According to r²SCAN, a neutral Ir vacancy in ZrMnIr in Imma (Ir-rich) has a ΔE_f of 3.79 eV.
According to r²SCAN, a V_{O}^{×} center in monoclinic yttrium tungsten oxide Y5W2O12 in C2/m, no. 12 (in the oxygen-rich limit) has a ΔE_f of 5.47 eV.
According to r²SCAN, a V_{Ni}^{×} center in orthorhombic intermetallic Sc3Ni6Sn5 in Immm, no. 71 (in the nickel-rich limit) has a ΔE_f of 0.65 eV.
At the r²SCAN level, a V_{Sc}^{×} center in orthorhombic Sc2SiSe in Cmcm, no. 63 (in the scandium-rich limit) shows a ΔE_f of 1.76 eV.
According to r²SCAN+rVV10, a V_{Ag}^{×} center in tetragonal Ag2CuSbSe4 in I-42m, no. 121 (in the silver-rich limit) has a ΔE_f of 0.33 eV.
According to r²SCAN+rVV10, a V_{Cd}^{×} center in monoclinic Cu2CdGeTe2S2 in C2, no. 5 (in the cadmium-rich limit) has a ΔE_f of 1.39 eV.
At the r²SCAN level, a V_{O}^{×} center in rhombohedral nickel platinum oxide NiPtO2 in R-3m, no. 166 (in the oxygen-rich limit) shows a ΔE_f of 2.99 eV.
At the r²SCAN+rVV10 level, a V_{Ge}^{×} center in trigonal AgGe2Te3 in P-3m1, no. 164 (in the germanium-rich limit) shows a ΔE_f of 0.47 eV.
At the r²SCAN level, a V_{Zn}^{×} center in tetragonal intermetallic Au2CdZn in P4/mmm, no. 123 (in the zinc-rich limit) shows a ΔE_f of 0.54 eV.
At the r²SCAN level, a V_{N}^{×} center in hexagonal indium titanium nitride InTi4N3 in P63/mmc, no. 194 (in the nitrogen-rich limit) shows a ΔE_f of 3.43 eV.
At the r²SCAN level, a V_{O}^{×} center in monoclinic strontium ruthenium oxide Sr2Ru3O8 in C2/m, no. 12 (in the oxygen-rich limit) shows a ΔE_f of 3.41 eV.
According to r²SCAN+rVV10, a V_{Bi}^{×} center in monoclinic lanthanum bismuth sulfide LaBi3S6 in P21/m, no. 11 (in the bismuth-rich limit) has a ΔE_f of 3.15 eV.
At the r²SCAN level, a V_{Se}^{×} center in defect chalcopyrite MgGa2Se4 (in the selenium-rich limit) shows a ΔE_f of 2.89 eV.
At the r²SCAN level, a V_{Se}^{×} center in orthorhombic niobium palladium selenide Nb2Pd3Se8 in Pbam, no. 55 (in the selenium-rich limit) shows a ΔE_f of 2.13 eV.
At the r²SCAN level, a V_{O}^{×} center in monoclinic indium gallium oxide InGa3O6 in Cm, no. 8 (in the oxygen-rich limit) shows a ΔE_f of 4.20 eV.
According to r²SCAN+rVV10, a neutral Se vacancy in InSbSe in Pm (Se-rich) has a ΔE_f of 2.28 eV.
At the r²SCAN+rVV10 level, a V_{Ge}^{×} center in orthorhombic Ge4TeSe3 in Pmn21, no. 31 (in the germanium-rich limit) shows a ΔE_f of -0.02 eV.
At the r²SCAN level, a V_{O}^{×} center in scheelite-type NaTcO4 in I41/a, no. 88 (in the oxygen-rich limit) shows a ΔE_f of 3.78 eV.
At the r²SCAN level, a V_{O}^{×} center in tetragonal lithium copper oxide LiCuO in I4/mmm, no. 139 (in the oxygen-rich limit) shows a ΔE_f of 4.47 eV.
At the r²SCANh level, a V_{B}^{×} center in monoclinic Sr3B2S6 in C2/c, no. 15 (in the boron-rich limit) shows a ΔE_f of 3.02 eV.
According to r²SCAN+rVV10, a V_{Mg}^{×} center in wurtzite MgTe (in the magnesium-rich limit) has a ΔE_f of 4.48 eV.
At the r²SCAN level, a neutral Fe vacancy in Fe3Pd5 in Cmmm (Fe-rich) shows a ΔE_f of 1.20 eV.
At the r²SCAN level, a neutral O vacancy in CdZn4O5 in Cc (O-rich) shows a ΔE_f of 3.54 eV.
According to r²SCAN, a V_{In}^{×} center in rhombohedral scandium indium sulfide Sc3InS6 in R3, no. 146 (in the indium-rich limit) has a ΔE_f of 5.00 eV.
According to r²SCAN, a neutral N vacancy in Ho3ZnN in Pnma (N-rich) has a ΔE_f of 4.65 eV.
At the r²SCAN level, a V_{Se}^{×} center in monoclinic RuAsSe in P21/c, no. 14 (in the selenium-rich limit) shows a ΔE_f of 3.87 eV.
According to r²SCAN, a V_{Bi}^{×} center in α-Bi (in the bismuth-rich limit) has a ΔE_f of 1.48 eV. Measurements on Bi (rhombohedral, R-3m) find a vacancy formation energy of 0.35 eV.
At the r²SCAN level, a V_{N}^{×} center in trigonal barium magnesium nitride BaMg2N2 in P-3m1, no. 164 (in the nitrogen-rich limit) shows a ΔE_f of 2.85 eV.
According to r²SCAN+rVV10, a V_{S}^{×} center in monoclinic Cu2ZnSnTe2S2 in C2, no. 5 (in the sulfur-rich limit) has a ΔE_f of 2.21 eV.
According to r²SCAN+U, a V_{Fe}^{×} center in orthorhombic gadolinium iron oxide Gd3FeO6 in Cmc21, no. 36 (in the iron-rich limit) has a ΔE_f of 6.72 eV.
According to r²SCAN, a neutral O vacancy in CaGa4O7 in C2/c (O-rich) has a ΔE_f of 4.11 eV.
According to r²SCAN, a V_{N}^{×} center in triclinic Ti2ON2 in P1, no. 1 (in the nitrogen-rich limit) has a ΔE_f of 1.97 eV.